Computed values

Calculations on YNi2Ge2 (I4/mmm, tetragonal) with r2SCAN+U yield a bulk modulus of 129 GPa.

With r2SCAN, we obtain for Mn4Si3P (R3) an energy of formation of -0.34 eV per atom.